DFT results

formula, space group, case, functional, magnetic moment [μB per atom]
Co5Ni2SiGe3, P-6m2, at 12 GPa, PBE, 0.17
hexagonal PdNi, "P-6m2, No. 187", -, LDA, 0.52
Sr3Os2MnO9, Cmcm, -, r2SCAN, 0.00
rhombohedral V13MnCo12, "R-3m, No. 166", -, PBE, 0.00
MnFePtNi9, P4mm, -0.8% biaxial strain in the (110) plane, PBEsol, 0.99
BaSr2Co3O6, P6322, -, PBE+U, 0.75
tetragonal Fe6Co6PtNi, "P4mm, No. 99", at 8 gigapascals, r2SCAN, 2.12
hexagonal AlCo, "P-6m2, No. 187", -, LDA (VWN), 0.26